First-principles data

amorphous InGaZnO4 with a low mass density of 4.75 g cm⁻³, Zn atom (bonded to 4 O at 1.89 to 2.06 Å), defect-free, melt-quenched sample 3
functional: LAK on r2SCAN geometries
remark: such values missed their lab check; a learned potential made the glass
quadrupole coupling C_Q of ⁶⁷Zn: 27.6 MHz